Formula & System & Theory & Remark & Result \\
\hline
amorphous Si$_3$N$_4$ with areal densities of 4.3 × 10¹⁴ NH$_2$/cm² and 4.3 × 10¹⁴ NH/cm² & surface N atom (bonded to 3 Si, and to C of the adsorbate; 1.4 Å below the adsorbate-free surface's top heavy atom) beside intact adsorbed butanal, surface coverage 0.86 nm⁻² & HSE06 ΔSCF on r²SCAN+rVV10 geometries & its lab check passed, but had no case like this; one small patch, and a learned potential made the glass; the surface is metastable, as it has a lower form; at best metastable, as a reacted form is lower & BE(N 1s) relative to E$_{vac}$ of the surface prior to adsorption (single-line experimental calibration) 402.77 eV; N 1s core-level shift with respect to the substrate line 1.69 eV \\
α-cristobalite SiO$_2$(101) with 4.9 Q³ silanols/nm² & N atom (in Cl2H2NZr; bonded to 2 H and Zr; accepting an H bond from O) of the adsorbed product of the step O-ZrCl3* + NH3 → O-ZrCl2(NH2)* + HCl (earlier: ZrCl4 binds at O-H and loses Cl as HCl), surface coverage 0.61 nm⁻² & HSE06 ΔSCF on r²SCAN+rVV10 geometries & its lab check passed, but had no case like this; the product may have lower forms & BE(N 1s) relative to E$_{vac}$ of the surface prior to adsorption (single-line experimental calibration) 403.88 eV \\
am-InGaZnO$_4$ with a surface OH concentration of 6.9 per nm² & N atom (bonded to 2 C and Sn) of intact adsorbed Sn(NMe2)4, surface coverage 0.86 nm⁻² & HSE06 ΔSCF on r²SCAN+rVV10 geometries & its lab check passed, but had no case like this; one small patch, and a learned potential made the glass; the surface is metastable, as it has a lower form; at best metastable, as a reacted form is lower & BE(N 1s) relative to E$_{vac}$ of the surface prior to adsorption (single-line experimental calibration) 403.16 eV \\
Ru(0001), with a full layer of H in fcc hollows & N atom (bonded to 2 H and C, and to Ru of the surface) of intact adsorbed BuNH2, coverage 0.99 per nm² & RPBE ΔSCF on r²SCAN+rVV10 geometries & its lab check passed, but had no case like this & E$_B$(N 1s) (E$_F$ = 0, calibrated to one experimental line) 399.35 eV \\
half-monolayer (2×1) phase of O in triply coordinated sites on Mo(110) & N atom (in C6H16NSi; bonded to 2 C and Si) of reacted SiH3(NiPr2) (split into C6H16NSi (on O) and H (on Mo)), surface coverage 0.89 nm⁻² & r²SCAN ΔSCF on r²SCAN+rVV10 geometries & its lab check passed, but had no case like this; other products may be lower; the hole is probably overscreened in this small cell & E$_B$(N 1s) (E$_F$ = 0, calibrated to one experimental line) 398.34 eV \\
bare, unpassivated ($\bar{1}$11) surface of the monoclinic polymorph of HfO$_2$ & N atom (bonded to 2 H and C, and to Hf of the surface; donating an H bond to O) of intact adsorbed aniline, surface coverage 0.76 nm⁻² & r²SCAN ΔSCF on r²SCAN+rVV10 geometries & its lab check passed, but had no case like this & BE(N 1s) relative to E$_{vac}$ of the surface prior to adsorption (single-line experimental calibration) 405.42 eV \\
Ir(111)-(2×2)-O (θ = 1/4, fcc sites) & N atom (in H4NSi3; bonded to 3 Si, and to Ir of the surface) of reacted trisilylamine (split into H4NSi3 (on Ir and O) and 5 × H (on Ir)), surface coverage 0.98 nm⁻² & PBEsol ΔSCF on r²SCAN+rVV10 geometries & its lab check passed, but had no case like this; other products may be lower & E$_B$(N 1s) (E$_F$ = 0, calibrated to one experimental line) 397.60 eV \\
NiSi(010) (clean surface, Pnma indexing, b = shortest axis) & N atom (bonded to 2 C and Si, and to Si of the surface) of intact adsorbed SiH(NMe2)3, surface coverage 0.89 nm⁻² & PBEsol ΔSCF on r²SCAN+rVV10 geometries & its lab check passed, but had no case like this; the thin slab distorts; the surface is metastable, as it has a lower form; at best metastable, as a reacted form is lower & E$_B$(N 1s) (E$_F$ = 0, calibrated to one experimental line) 399.91 eV \\